DFT results

Calculations on the point defect Al<sub>i</sub> in zirconium trialuminide (Al<sub>3</sub>Zr) [I4/mmm] (tetragonal D0₂₃ phase, Pearson symbol tI16) with r²SCAN (remark: not checked against measurements) yield a migration volume (in the basal plane) of -2.6 Å³, a Vineyard attempt frequency (in the basal plane) of 10 THz and a magnitude of the saddle's imaginary frequency (in the basal plane) of 1.7 THz. Calculations on W on Si's site paired with one Si vacancy in W5Si3 [I4/mcm] with r²SCAN (remark: not checked against measurements; a lower path may exist) yield a migration volume (in the basal plane) of 12.4 Å³, a Vineyard attempt frequency (in the basal plane) of 5.5 THz and a magnitude of the saddle's imaginary frequency (in the basal plane) of 6.6 THz.